DFT results

compound & space group & system & method & remark & total energy minus that of the Cm configuration in which 58% of pairs are unlike [meV/atom] \\
\hline
GaInSb₂ & Cm & Cm-type order, 54% pairs of dissimilar atoms & HSEsol & doubtful: it includes the strain energy of another functional's geometry & 6.178 \\
CdZnO2 & Pmc21 & P1 order with 67% unlike pairs & DFT (LDA) & doubtful: it includes the strain energy of another functional's geometry & -17.37 \\